| compound | space group | case | method | remark | result |
|---|---|---|---|---|---|
| diamond cubic Si | Fd-3m | Zn on Si's site next to a vacancy of Si, charge -1, spin 1/2, about Cs symmetry, nucleus: Si with 4 Si at 2.35 to 2.36 Å, 8.74 Å from the atom with the most spin, mean of 2 alike | PBEsol on HSE06 geometries | - | net spin on the atom (in its Voronoi cell) 0.018 electrons |
| 4H-SiC | - | fluorine replacing carbon, 4H polytype, charge 0, spin 1/2, on the quasi-cubic site of C, about Cs symmetry, nucleus: Si with 3 C at 1.83 to 1.85 Å, with the most spin | DFT-HSE06 | - | net spin on the atom (in its Voronoi cell) 0.368 electrons; net s spin on the atom (in its PAW sphere) 0.015 electrons; net p spin on the atom (in its PAW sphere) 0.160 electrons; net d spin on the atom (in its PAW sphere) 0.010 electrons |
| beta-Si3N4 | P6_3/m, #176 | titanium replacing silicon adjacent to hydrogen in an interstitial position, charge -2, spin 1/2, about Cs symmetry, nucleus: Si with 4 N at 1.67 to 1.82 Å and 1 H at 1.75 Å, 2.84 Å from the atom with the most spin, mean of 2 alike | DFT-HSE06 | - | net spin on the atom (in its Voronoi cell) 0.004 electrons; net s spin on the atom (in its PAW sphere) 0.001 electrons; net p spin on the atom (in its PAW sphere) 0.002 electrons; net d spin on the atom (in its PAW sphere) 0.001 electrons |
| alpha-Al2O3 | - | iron replacing aluminum, charge -2, spin 3/2, about C3 symmetry, nucleus: Fe with 6 O at 2.02 to 2.29 Å, part of the defect and with the most spin | PBEsol on HSE06 geometries | - | net spin on the atom (in its Voronoi cell) 2.776 electrons |
| sinoite (Si2N2O) | - | iron replacing silicon, charge -2, spin 2, about C1 symmetry, nucleus: Si with 1 O at 1.65 Å and 3 N at 1.65 to 1.75 Å, 3.06 Å from the atom with the most spin | DD-PBE0 on HSE06 geometries | - | net spin on the atom (in its Voronoi cell) 0.008 electrons |
| hafnon (HfSiO4) | - | oxygen monovacancy, charge -1, spin 1/2, about Cs symmetry, nucleus: Si with 3 O at 1.69 Å, 2.91 Å from the atom with the most spin | r²SCAN on HSE06 geometries | this charge is never the stable one | net spin on the atom (in its Voronoi cell) 0.091 electrons |
| quartz (SiO2) | P3_221, #154 | gold replacing silicon, charge 0, spin 1/2, about C1 symmetry, nucleus: Au with 4 O at 1.88 to 1.92 Å, part of the defect, 1.88 Å from the atom with the most spin | r²SCAN on HSE06 geometries | - | net spin on the atom (in its Voronoi cell) 0.278 electrons |
| zinc-blende GaP | F-43m | vacancy of Ga next to a vacancy of P, charge -1, spin 1/2, about Cs symmetry, nucleus: Ga with 3 P at 2.31 to 2.32 Å, 4.21 Å from the atom with the most spin | r²SCAN on HSE06 geometries | this charge is never the stable one | net spin on the atom (in its Voronoi cell) 0.149 electrons |